First-principles data

Compound & Symmetry & Method & Result \\
\hline
Gd2Ge2O7 & C2/m & r2SCAN & effective hole mass along a direction 26° from the a axis 1.7 m_e; mh at 26° to the (001) plane normal 5.6 m_e; hole effective mass along the b axis 10 m_e \\
Pb2TcBr8 & C2/m & r²SCAN+rVV10 & mh at 2° to the (001) plane normal 0.93 m_e; effective hole mass along a direction 2° from the a axis 11 m_e; hole effective mass along the b axis 13 m_e \\
C15H17N3O & P-1 & r²SCAN+rVV10 & hole effective mass mh* at 21° from the b* axis 5.1 m_e; hole effective mass at 16° from [11−1] 6.9 m_e; hole effective mass at 20° from [101] 9.6 m_e \\
La2O2(O2) & C2/m & r2SCAN & effective hole mass along a direction 36° from the a axis 2.5 m_e; hole effective mass along the b axis 2.6 m_e; mh at 36° to the (001) plane normal 9.7 m_e \\